Calculated properties

When Se6 Si2 Ti1 (P-31m) is calculated with GGA-PBEsol, the ΔEf is -0.46 eV per atom.
When N1 Zr2 (R-3m) is calculated with HSE (remark: doubtful: it includes the strain energy of another functional's geometry), the ΔEf is -1.29 eV per atom.
We ran revTPSS on dreyerite (BiVO4) (remark: doubtful: it includes the strain energy of another functional's geometry) and found that its ΔEf is -1.89 eV per atom.
We ran r²SCAN+D3(BJ) on As2 Ge1 Sn1 Te4 Ti4 (I-42m) and found that its ΔEf is -0.62 eV per atom.
When Li1 Mg1 P1 (R-3m) is calculated with PBEsol+D3(BJ), the ΔEf is -0.77 eV per atom.
We ran MS-B86bl on La1 Sc1 Se2 (P4/mmm) and found that its ΔEf is -1.66 eV per atom.
We ran GGA-PBEsol on Ga2 In3 Sb3 Te3 (Pmm2) and found that its ΔEf is -0.15 eV per atom.
We ran PET-OMat-S (machine-learned potential) on ordered PbS0.75Se0.25 (Pmmn) and found that its ΔEf is -0.48 eV per atom.
We ran r²SCAN+rVV10 on AlSnSe3 (P-31m) (remark: doubtful: it includes the strain energy of another functional's geometry) and found that its ΔEf is -0.57 eV per atom.
We ran MACE-MPA-0 (machine-learned potential) on Cu1 La1 Pt2 Si2 (P-3m1) and found that its ΔEf is -0.85 eV per atom.
We ran GGA-PBEsol on PbMgZn2Se2Te2 (Cm) and found that its ΔEf is -0.56 eV per atom.
We ran HSE on monoclinic Ba2BiTaO6 and found that its ΔEf is -2.62 eV per atom.